| compound | system | functional | remark | result |
|---|---|---|---|---|
| non-crystalline In–Ga–Zn oxide with [In]:[Ga]:[Zn] = 2:1:3 | O atom (bonded to 2 In and 1 Ga; 2.31 Å from the defect) at an O vacancy (charge +2; the missing O was bonded to 2 In, 1 Ga and 1 Zn; nearest metals In at 2.2 Å, Ga at 2.3 Å, In at 2.3 Å, Zn at 2.9 Å and Zn at 3.4 Å) | r²SCAN | not checked against measurements; a learned potential made the glass; includes a lasting rearrangement of the glass; without the cell's charged background, about 0.2 eV higher per unit of positive charge; with the core hole its sign may differ | initial-state chemical shift of the O 1s binding energy from its mean in the defect-free film 0.10 eV; initial-state ΔBE(O 1s) vs. the same atom without the defect 0.05 eV |
| gaseous AlH2(dmap) | dmap: 1-dimethylamino-2-propoxide | PBE0-D3(BJ) | - | permanent dipole moment 5.27 D; highest occupied molecular orbital energy -6.81 eV; theoretical HOMO-LUMO gap 6.39 eV; E$_{ZPE}$ 493.0 kJ mol⁻¹; molar entropy in the standard state at 298 K 402 J/(mol K) |